Calculated properties

transition-state theory on HSE06-D3(BJ)//r²SCAN+rVV10 with a ωB97M-V cluster correction run on Ge(111), with one H on each top Ge atom, etch step (*Ge)SiH3 + H2O(g) → *GeH + SiH3(OH)(g) (H2O breaking the last Si-Ge back bond), 1.25 nm² cell (remark: r2SCAN+rVV10 missed its lab check on barriers) finished: log₁₀[r(1 Torr, 25 °C)/s⁻¹] for reaction from the gas phase (r per free site) = -19.5, log₁₀[r(1 Torr, 250 °C)/s⁻¹] for reaction from the gas phase (r per free site) = -10.6, log₁₀[r(1 Torr, 600 °C)/s⁻¹] for reaction from the gas phase (r per free site) = -5.8
transition-state theory on HSE06-D3(BJ)//r²SCAN+rVV10 with a CCSD(T) cluster correction run on α-quartz SiO2(10-10) surface with 7.6 vicinal Si-OH groups per nm², etch step (*O)SiF3 + HF(g) → *OH + SiF4(g) (HF breaking the last Si-O back bond; once the site has reacted with 2 HF), supercell cross-section 1.31 nm² (remark: r2SCAN+rVV10 missed its lab check on barriers) finished: log₁₀[r(1 Torr, 25 °C)/s⁻¹] for reaction from the gas phase (r per free site) = -13.2, log₁₀[r(1 Torr, 250 °C)/s⁻¹] for reaction from the gas phase (r per free site) = -6.7, log₁₀[r(1 Torr, 600 °C)/s⁻¹] for reaction from the gas phase (r per free site) = -3.2, log₁₀ of the surface reaction rate constant k (s⁻¹) from the adsorbed state at 25 °C = -11.5, log₁₀ of the surface reaction rate constant k (s⁻¹) from the adsorbed state at 250 °C = -1.3, log₁₀ of the surface reaction rate constant k (s⁻¹) from the adsorbed state at 600 °C = 4.1
transition-state theory on HSE06-D3(BJ)//r²SCAN+rVV10 run on silicon (100)-(2×1) surface whose dimers each carry one NH2 and one H, with NH2 always on the same side of the row, etch step (*Si)2(*SiH)Si(NH2) + HBr(g) → (*Si)2SiBr(NH2) + *SiH2 (HBr breaking the Si-Si dimer bond), supercell cross-section 1.18 nm² (remark: r2SCAN+rVV10 missed its lab check on barriers; a higher saddle may lie on the way) finished: log₁₀[r(1 Torr, 250 °C)/s⁻¹] for reaction from the gas phase (r per free site) = -1.2, log₁₀[r(1 Torr, 600 °C)/s⁻¹] for reaction from the gas phase (r per free site) = 0.6
transition-state theory on RPBE//r²SCAN+rVV10 run on β-Si3N4(0001) surface with 6.0 NH2/nm² and 6.0 NH/nm², reaction N-SiH2(SiH3)* + NH3 → N-SiH2(NH2)* + SiH4 (co-reactant's ligand exchange; following N-H* + Si3H8 → N-SiH2(SiH3)* + SiH4; the grafted Si is bonded to one NH of the surface), slab area 1.50 nm² per cell (remark: r2SCAN+rVV10 missed its lab check on barriers) finished: log10 of the pseudo-first-order rate constant (s⁻¹) for reaction of a free site with the gas at 1 Torr and 100 °C = -18.4, log10 of the pseudo-first-order rate constant (s⁻¹) for reaction of a free site with the gas at 1 Torr and 200 °C = -14.4, log10 of the pseudo-first-order rate constant (s⁻¹) for reaction of a free site with the gas at 1 Torr and 300 °C = -11.7, log10 of the pseudo-first-order rate constant (s⁻¹) for reaction of a free site with the gas at 1 Torr and 400 °C = -9.8